{"formula": "Cu₂ZnF₈", "sg": "P4/mcc, tetragonal", "xc": "r2SCAN meta-GGA", "me* [m_e]": 2.90}
{"formula": "platinum(II) sulfate", "sg": "P4₂/m, tetragonal", "xc": "r2SCAN meta-GGA", "me* [m_e]": 6.90}
{"formula": "Ag₂Sc₂NpS₆", "sg": "C2/m, monoclinic", "xc": "r2SCAN meta-GGA", "me* [m_e]": 5.40}
{"formula": "Mo₃N₂Cl₁₁", "sg": "Pca2₁, orthorhombic", "xc": "r2SCAN+U+rVV10", "me* [m_e]": 23.00}
{"formula": "K2Be3Se4", "sg": "P2/c", "xc": "r2SCAN meta-GGA", "me* [m_e]": 0.46}
{"formula": "ordered Rb₀.₅Na₀.₅TlBr₂", "sg": "P2/m, monoclinic", "xc": "r2SCAN+rVV10", "me* [m_e]": 0.62}
{"formula": "Ir(SO₄)₂", "sg": "C2/m, monoclinic", "xc": "r2SCAN+rVV10", "me* [m_e]": 10.00}
{"formula": "Li₂TlInF₆", "sg": "R-3, rhombohedral", "xc": "r2SCAN meta-GGA", "me* [m_e]": 0.88}
{"formula": "YMnCrO6", "sg": "P-31c", "xc": "r2SCAN+U", "me* [m_e]": 4.30}
{"formula": "CeCdAsN", "sg": "P4/nmm", "xc": "r2SCAN meta-GGA", "me* [m_e]": 6.10}
{"formula": "Y₂Te₂S", "sg": "Ibam, orthorhombic", "xc": "r2SCAN+rVV10", "me* [m_e]": 0.41}
{"formula": "Sr₂VO₃(PO₄)", "sg": "Cm, monoclinic", "xc": "r2SCAN meta-GGA", "me* [m_e]": 8.90}
{"formula": "Sb₂XeF₁₄", "sg": "P-1, triclinic", "xc": "r2SCAN+rVV10", "me* [m_e]": 13.00}
{"formula": "C14H12CdN4O5S2", "sg": "C2/c", "xc": "r2SCAN+rVV10", "me* [m_e]": 15.00}
{"formula": "Fe₂GeO₅", "sg": "P-1, triclinic", "xc": "r2SCAN+U", "me* [m_e]": 3.40}
{"formula": "BaSrH₃Br", "sg": "P3m1, trigonal", "xc": "r2SCAN meta-GGA", "me* [m_e]": 0.58}